DFT results

Y2GeO (I-42d) | HSE06 | computed bandgap: 0.7 eV
F7Ni2Y (P2_1, monoclinic) | r2SCAN+U | computed bandgap: 4.8 eV